DFT results

Calculations on MnRh5Au2 (I4/mmm) with MACE-MPA-0 (machine-learned potential) (remark: not the ground state) yield an elastic stiffness constant C44 of 86.63 GPa, a ν (Hill average) of 0.324, a longitudinal wave speed cL in a polycrystal of 4.610 km s⁻¹, a polycrystalline shear wave velocity of 2.354 km s⁻¹ and an elastic-constant Debye temperature TD of 318.6 K. Calculations on Cs2FeSe2O6 (R-3m, no. 166) with MACE-MPA-0 (machine-learned potential) yield an elastic stiffness constant C44 of 9.99 GPa, a ν (Hill average) of 0.342, a longitudinal wave speed cL in a polycrystal of 3.164 km s⁻¹, a polycrystalline shear wave velocity of 1.550 km s⁻¹ and an elastic-constant Debye temperature TD of 194.4 K. Calculations on CrAlF6 (R-3, no. 148) with PBEsol yield an elastic stiffness constant C44 of 73.90 GPa, a highest spin magnetic moment among all atomic sites of 2.793 μB, a magneto-crystalline anisotropy energy per atom (positive values indicate an easy axis) of -0.002 meV per atom, a K_MCA (> 0 for an easy axis) of -0.024 MJ/m³, a μ_orb of the most magnetic element of -0.039 μB and a ν (Hill average) of 0.047. Calculations on Hf4MoGe3 (I4/mcm, no. 140) with PET-MAD-S 1.6 (machine-learned potential) yield an elastic stiffness constant C44 of 39.27 GPa, a ν (Hill average) of 0.299, a longitudinal wave speed cL in a polycrystal of 4.384 km s⁻¹, a polycrystalline shear wave velocity of 2.347 km s⁻¹ and an elastic-constant Debye temperature TD of 298.8 K. Calculations on rubidium tetrafluoromanganate(II) (I4/mmm, no. 139) with PBEsol yield an elastic stiffness constant C44 of 15.45 GPa, a highest spin magnetic moment among all atomic sites of 4.445 μB and a longitudinal wave speed cL in a polycrystal of 4.156 km s⁻¹. With PET-OMat-S (machine-learned potential), we obtain for FeAu2In2 (P-3m1) an elastic stiffness constant C44 of 17.67 GPa, a ν (Hill average) of 0.439, a longitudinal wave speed cL in a polycrystal of 2.880 km s⁻¹, a polycrystalline shear wave velocity of 0.953 km s⁻¹ and an elastic-constant Debye temperature TD of 117.7 K. With MACE-MPA-0 (machine-learned potential), we obtain for aluminum diboride (P6/mmm, no. 191) an elastic stiffness constant C44 of 29.86 GPa, a ν (Hill average) of 0.369, a longitudinal wave speed cL in a polycrystal of 10.30 km s⁻¹, a polycrystalline shear wave velocity of 4.696 km s⁻¹ and an elastic-constant Debye temperature TD of 775.3 K. Calculations on LiGeBiS3 (P3m1) with GAM yield an elastic stiffness constant C44 of -27.49 GPa.